When CO2 on bare C-type (bixbyite) Y2O3(111) (molecular adsorption, coverage 0.52 nm⁻²) is calculated with rev-vdW-DF2//r²SCAN+rVV10, the Ead (negative values indicate attraction to the surface) is -1.44 eV.

When a Ta interstitial in α-Al2O3 (charge +2, spin 1/2, about Ci symmetry, nucleus: Ta with 6 O at 2.08 to 2.11 Å and 2 Al at 2.33 Å, part of the defect and with the most spin) is calculated with DD-PBE0 on HSE06 geometries (remark: this charge is never the stable one), the Voronoi atomic spin population ρ is 0.685 electrons.

We ran r²SCAN on HSE06 geometries on a complex of O-site N and a H interstitial in HfO2 (space group Pca21, no. 29) (charge +1, spin 1/2, on the O site with 3 Hf at a mean 2.10 Å, about C1 symmetry, nucleus: Hf with 6 O at 2.02 to 2.21 Å and 1 N at 2.49 Å, 2.49 Å from the atom with the most spin) (remark: this charge is never the stable one; the electron may be partly the host's own; the isotropic part lacks core polarization) and found that its A_iso(¹⁷⁷Hf) is 8.32 MHz and its ¹⁷⁷Hf anisotropic hyperfine parameter b (A∥ = a + 2b) is 7.28 MHz.

We ran harmonic transition-state theory on optB88-vdW//rev-vdW-DF2 on the reaction CoCp(CO)2* → CoCp(CO)* + CO* on Si-terminated CoSi2(111) precovered with 8.1 H per nm² (A = 1.49 nm²) (remark: the same calculation in rev-vdW-DF2 missed its lab check on clean surfaces' barriers; the layer has a lower arrangement that the search missed; may be too fast, as any rise to the separated fragments isn't counted) and found that its log10(k1/s⁻¹), forward step, T = 200 °C is 5.1, its log10(k1/s⁻¹), forward step, T = 300 °C is 6.3, its log10(k1/s⁻¹), forward step, T = 400 °C is 7.2 and its log10 γ (reaction probability per gas-phase collision with the surface, no blocking by the layer, 300 °C) is 0.0.

When gaseous Fe(CO)2(NO) (name: dicarbonyl(nitrosyl)iron) is calculated with binary-encounter-Bethe (BEB) theory on G0W0 levels//ωB97X-D3(BJ) (remark: not checked against measurements; spin-contaminated), the total electron impact ionisation cross-section at 50 eV is 11.6 Å², the total electron impact ionisation cross-section at 70 eV is 13.0 Å², the total electron impact ionisation cross-section at 100 eV is 13.4 Å², the total electron impact ionisation cross-section at 200 eV is 11.9 Å², the total electron impact ionisation cross-section at 500 eV is 7.68 Å² and the total electron impact ionisation cross-section at 1000 eV is 4.86 Å².

When a hydroxyl's O at interstitial H (charge -1; with two electrons trapped on metals) in amorphous Ga-Zn-O with Ga:Zn = 2:1 is calculated with r²SCAN ΔSCF (remark: a learned potential made the glass; without the cell's charged background, about 0.2 eV higher per unit of positive charge; some sites may ionize in a larger cell; some sites aren't minima in HSE06; most sites include a lasting rearrangement of the glass), the site-averaged O 1s CLS (34 sites, site BE minus mean O BE in the defect-free film) is 0.92 eV, the O 1s core-level binding energy shift relative to the O average in the defect-free film (minimum over 34 sites) is -0.10 eV, the ΔBE(O 1s) relative to the O mean in the defect-free film (max of 34 sites) is 1.86 eV, the site-averaged O 1s CLS in 2-fold gallium coordination (9 sites, site BE minus mean O BE in the defect-free film) is 1.10 eV, the ΔEB(O 1s) averaged over the 7 sites with a first coordination shell of 1 Ga and 1 Zn, measured from the mean O value in the film without defects is 0.77 eV and the ΔEB(O 1s) averaged over the 10 sites with a first coordination shell of 1 Ga and 2 Zn, measured from the mean O value in the film without defects is 1.13 eV.

We ran PBEsol on HSE06 geometries on Cl on O's site next to Ta on Zr's site in monoclinic ZrO2 (space group P21/c) (charge +1, spin 1/2, on the O site with 3 Zr at a mean 2.09 Å, about C1 symmetry, nucleus: Ta with 6 O at 2.03 to 2.20 Å and 1 Cl at 2.37 Å, part of the defect and with the most spin) (remark: transition-metal guests' couplings missed their lab check; much of the isotropic part may be the PAW potential's error; the PAW potential made test molecules' isotropic parts too large; the orbital term is left out, and may be large; the isotropic part lacks core polarization) and found that its isotropic hyperfine interaction parameter for tantalum-181 is -226 MHz.

We ran r²SCAN+rVV10 + harmonic transition-state theory on rescaled r²SCAN geometries and vibrations on S interstitial migration in Al (space group Fm-3m, no. 225) (at 1 bar S2, assuming a dilute solution and no compound formation) (remark: not checked against measurements; the barrier differs much at the rougher settings that chose the path) and found that its log₁₀ of the permeability Φ (atoms m⁻¹ s⁻¹) at 100 °C is -6.5, its log₁₀ of the permeability Φ (atoms m⁻¹ s⁻¹) at 400 °C is 4.3 and its log₁₀ of the permeability Φ (atoms m⁻¹ s⁻¹) at 800 °C is 9.4.

When an N atom (bonded to 1 Si at 1.78 Å and 3 Ga at 2.00 to 2.01 Å; bonded to the added Si; 1.5 Å into the GaN from the interface at the Ga face (0001) of GaN) at a Ga dangling bond (backed by three N) with Si in place of the Ga (charge +1; spin moment 1 μB; 1.0 Å into the GaN from the interface at the Ga face (0001) of GaN) in a stack of Al2SiO5/GaN(0001) interface is calculated with PBEsol ΔSCF on HSE06 geometries (remark: atoms' shifts narrowly missed their lab check; one small model of the interface; the mean of any spin-split line), the XPS binding-energy shift of N 1s from the same atom's defect-free value is 0.94 eV.

When a hydroxyl's O at interstitial H (charge +1) in InGaZnO4 in the amorphous state is calculated with LAK on r²SCAN geometries (remark: such values missed their lab check; a learned potential made the glass; some sites aren't minima in HSE06; some sites include a lasting rearrangement of the glass), the average magnitude of C_Q = e²qQ/h for ¹⁷O across 66 sites is 5.79 MHz, the 66-site minimum of the magnitude of C_Q = eQV_zz/h for O-17 is 3.58 MHz, the largest absolute ¹⁷O quadrupole coupling constant C_Q among 66 sites is 7.76 MHz and the 1σ width of the distribution of oxygen-17 quadrupolar coupling (C_Q) magnitudes over 66 sites is 0.87 MHz.

When Ar trapped at a vacancy in Ru (space group P63/mmc) (Ar next to 12 Ru) is calculated with PBEsol on rescaled r²SCAN geometries (remark: not checked against measurements; the small cell strains the interstitial, raising its energy), the Eb of interstitial Ar to the vacancy (no ZPE, Eb > 0 for attraction) is 8.18 eV and the trapping energy of interstitial argon at the vacancy (positive if trapping is favourable, including r2SCAN zero-point energy) is 8.23 eV.

We ran DFT-PBEsol on the band of the Mo-Cl stretch of Cl bonded to Mo (mixed with the motion of the slab's own bonds; one mode per cell) at the reacting site after the step O-H* + MoO2Cl2 → O-MoO2Cl* + HCl on O-capped TiN(111), 1 ML O at next-layer N sites, H on one O in three (simulation cell of 0.9 nm²) (remark: not checked against measurements; an idealized termination; the product may have lower forms) and found that its integrated IR absorption intensity per cell, polarised along the surface normal is 31 km/mol.

We ran DD-r²SCAN on F on O's site next to Zr on La's site in hexagonal La2O3 (space group P-3m1) (in its lowest form at each charge) (remark: not checked against measurements) and found that its trace of the relaxation volume tensor for q = +1, EF at the VBM is -2.5 Å^3 and its relaxation volume ΔV_rel of the +1 charge state, Fermi energy at the conduction band edge is -2.0 Å^3.

We ran harmonic transition-state theory on optB88-vdW//rev-vdW-DF2 on the surface reaction Rh(MeNC(Me)NMe)(CO)2(a) → Rh(CH3NC(CH3)NCH2)(CO)2(a) + H(a) on Rh(111) with a preadsorbed CH3 density of 6.4 nm⁻² (1.57 nm² cell, Me-amd: N,N'-dimethylacetamidinate) (remark: the same calculation in rev-vdW-DF2 missed its lab check on clean surfaces' barriers; may be too fast, as any rise to the separated fragments isn't counted) and found that its log10(k1/s⁻¹), forward step, T = 200 °C is 4.5, its log10(k1/s⁻¹), forward step, T = 300 °C is 6.0 and its log10(k1/s⁻¹), forward step, T = 400 °C is 7.0.

We ran transition-state theory on r²SCAN+rVV10 on a single adatom of Co on the Cu(100) substrate capped with one pseudomorphic Pd layer (remark: not checked against measurements; a lower route may have been missed; the adatom is partly embedded, or the surface buckles under it; probably depends on the cell's size; the added element's arrangement is assumed; the prefactor is assumed, and may be tenfold off) and found that its adatom hop rate per path along the easy diffusion direction at 25 °C is 1700 s⁻¹, its adatom hop rate per path along the easy diffusion direction at 100 °C is 180000 s⁻¹, its adatom hop rate per path along the easy diffusion direction at 250 °C is 3.8e+07 s⁻¹ and its adatom hop rate per path along the easy diffusion direction at 400 °C is 8.1e+08 s⁻¹.

When a complex of Mg-site Na and Mg-site Ti in MgO (space group Fm-3m, no. 225) (spin-1/2 center with charge 0, near-Cs symmetry) is calculated with r²SCAN on HSE06 geometries, the sum of Mg atomic spin populations is 0.01 electrons, the sum of Na atomic spin populations is 0.00 electrons, the sum of O atomic spin populations is 0.10 electrons and the sum of Ti atomic spin populations is 0.88 electrons.